First-principles data

Ba₂NiUO₆ (barium nickel uranium oxide) (Fm-3m, cubic), Hᵢ | r²SCAN+U | single-atom hydrogen binding energy in the host: -0.11 eV | excess volume of the cell with one added H atom over the pristine cell: 7.5 Å³ | change in the cell's net magnetic moment due to a single hydrogen interstitial: 1 Bohr magnetons